## wurtzite-derived Zn2PN3(100)/cubic Si(110) heterostructure
r²SCAN+rVV10 with HSE06 band edges results
valence offset (film less substrate): -1.91 eV
conduction offset (film less substrate): 1.19 eV

## trigonal HfS2(0001)/zircon-type GdVO4(100) heterostructure
r²SCAN+rVV10 with HSE06 band edges results
remark: 4f levels left out
valence offset (film less substrate): 1.53 eV
conduction offset (film less substrate): -1.09 eV

## cubic AlAs(110)/cubic K2PtCl6(110) heterostructure
r²SCAN+rVV10 with HSE06 band edges results
valence offset (film less substrate): 1.62 eV
conduction offset (film less substrate): 0.672 eV

## SiO2(110) (I-42d)/rhombohedral GaF3(01-12) heterostructure, fit 2
r²SCAN+rVV10 with HSE06 band edges results
valence offset (film less substrate): 1.77 eV
conduction offset (film less substrate): 1.83 eV

## orthorhombic Y3TaO7(010)/cubic Si(100) heterostructure, fit 2
r²SCAN+rVV10 with HSE06 band edges results
valence offset (film less substrate): -3.10 eV
conduction offset (film less substrate): 0.847 eV

## cubic CaS(100)/PbFCl-type NdSF(001) heterostructure
r²SCAN+rVV10 with HSE06 band edges results
remark: 4f levels left out
valence offset (film less substrate): 0.0157 eV
conduction offset (film less substrate): 1.36 eV

## rhombohedral RbLaS2(0001)/hexagonal MoTe2(0001) heterostructure, fit 2
r²SCAN+rVV10 with HSE06 band edges results
valence offset (film less substrate): 0.607 eV
conduction offset (film less substrate): 2.83 eV

## P63mc MgTe(11-20) on I4/mmm Ba2ZnN2(110)
r²SCAN+rVV10 with HSE06 band edges results
valence offset (film less substrate): 0.0806 eV
conduction offset (film less substrate): 2.01 eV

## orthorhombic BiInO3(010)/tetragonal AlInAs2(100) [zincblende (110)] heterostructure
r²SCAN+rVV10 with HSE06 band edges results
valence offset (film less substrate): -1.85 eV
conduction offset (film less substrate): 0.588 eV

## monoclinic ZrS3(001)/cubic Ge(110) heterostructure, fit 2
r²SCAN+rVV10 with HSE06 band edges results
valence offset (film less substrate): -1.12 eV
conduction offset (film less substrate): 0.179 eV

## orthorhombic Ca2Ge(001)/orthorhombic TlAgTe(100) heterostructure
r²SCAN+rVV10 with HSE06 band edges results
valence offset (film less substrate): 0.657 eV
conduction offset (film less substrate): 0.473 eV

## tetragonal Cu2ZnGeSe4(101)/hexagonal WS2(0001) heterostructure
r²SCAN+rVV10 with HSE06 band edges results
valence offset (film less substrate): -0.284 eV
conduction offset (film less substrate): -0.993 eV

## tetragonal BaTiO3(100)/cubic ZnAl2O4(100) heterostructure
r²SCAN+rVV10 with HSE06 band edges results
valence offset (film less substrate): 2.11 eV
conduction offset (film less substrate): -0.644 eV

## orthorhombic InPO4(011)/cubic Si(100) heterostructure
r²SCAN+rVV10 with HSE06 band edges results
valence offset (film less substrate): -3.08 eV
conduction offset (film less substrate): 0.332 eV

## cubic KBr(100)/tetragonal SnO2(100) heterostructure, fit 3
r²SCAN+rVV10 with HSE06 band edges results
valence offset (film less substrate): 1.14 eV
conduction offset (film less substrate): 3.80 eV

## cubic BaZrO3(110)/cubic BaF2(110) heterostructure
r²SCAN+rVV10 with HSE06 band edges results
valence offset (film less substrate): 1.66 eV
conduction offset (film less substrate): -2.49 eV

## P21/c Sr2B2O5(101) on Pc Ag2ZnSiO4(010)
r²SCAN+rVV10 with HSE06 band edges results
valence offset (film less substrate): -0.209 eV
conduction offset (film less substrate): 3.78 eV

## cubic AgCl(100)/cubic Si(100) heterostructure, fit 2
r²SCAN+rVV10 with HSE06 band edges results
valence offset (film less substrate): -1.16 eV
conduction offset (film less substrate): 0.0796 eV

## P31c Ge3N4(10-10) on I-43m Li3NbO4(110)
r²SCAN+rVV10 with HSE06 band edges results
valence offset (film less substrate): 2.62 eV
conduction offset (film less substrate): 0.959 eV

## rhombohedral NaScO2(0001)/hexagonal MoTe2(0001) heterostructure
r²SCAN+rVV10 with HSE06 band edges results
valence offset (film less substrate): 0.258 eV
conduction offset (film less substrate): 4.84 eV

## orthorhombic SiS2(010)/tetragonal SrO2(001) heterostructure
r²SCAN+rVV10 with HSE06 band edges results
valence offset (film less substrate): -1.01 eV
conduction offset (film less substrate): -1.84 eV

## cubic SnTe(110)/tetragonal ZnSiAs2(110) heterostructure
r²SCAN+rVV10 with HSE06 band edges results
valence offset (film less substrate): 0.591 eV
conduction offset (film less substrate): -0.848 eV

## rock-salt LiI(100)/rhombohedral Y6WO12(11-20) heterostructure
r²SCAN+rVV10 with HSE06 band edges results
valence offset (film less substrate): 0.221 eV
conduction offset (film less substrate): 0.768 eV

## monoclinic Ga2S3(010)/cubic Si(100) heterostructure
r²SCAN+rVV10 with HSE06 band edges results
valence offset (film less substrate): -0.622 eV
conduction offset (film less substrate): 1.24 eV

## Fm-3m Mg2Sn(111) on F-43m InP(111)A, fit 3
r²SCAN+rVV10 with HSE06 band edges results
valence offset (film less substrate): 0.942 eV
conduction offset (film less substrate): -0.399 eV

## eulytite-type Bi4Ge3O12(100)/SiO2(001) (I-42d) heterostructure
r²SCAN+rVV10 with HSE06 band edges results
valence offset (film less substrate): 1.29 eV

## cubic ScN(100)/scheelite-type ZrGeO4(001) heterostructure
r²SCAN+rVV10 with HSE06 band edges results
valence offset (film less substrate): 3.82 eV
conduction offset (film less substrate): -1.08 eV

## tetragonal ZnGeP2(100)/pyroxene-type BiGaO3(001) heterostructure
r²SCAN+rVV10 with HSE06 band edges results
valence offset (film less substrate): 1.56 eV
conduction offset (film less substrate): 0.487 eV

## I-42d AgAlS2(101) on F-43m InAs(110)
r²SCAN+rVV10 with HSE06 band edges results
valence offset (film less substrate): -1.05 eV
conduction offset (film less substrate): 1.85 eV

## P-4m2 InGaSb2(100) [zincblende (110)] on P63mc BeO(10-10)
r²SCAN+rVV10 with HSE06 band edges results
valence offset (film less substrate): 4.35 eV
conduction offset (film less substrate): -5.14 eV

## P-AuBr(001)/orthorhombic P2O5(100) heterostructure
r²SCAN+rVV10 with HSE06 band edges results
valence offset (film less substrate): 5.03 eV
conduction offset (film less substrate): -0.0752 eV

## cubic ZnGa2O4(111)/orthorhombic SrZnO2(001) heterostructure
r²SCAN+rVV10 with HSE06 band edges results
valence offset (film less substrate): -1.17 eV
conduction offset (film less substrate): -0.610 eV